Calculated properties

Q: What does r2SCAN give for TaMoB3 (Cmcm, #63)?
A: The volume-normalised absorption cross-section of a small spherical particle in water over 400–700 nm is 15 μm²/μm³ and the volume-normalised absorption cross-section of a small spherical particle in water over 700–1350 nm is 3.0 μm²/μm³.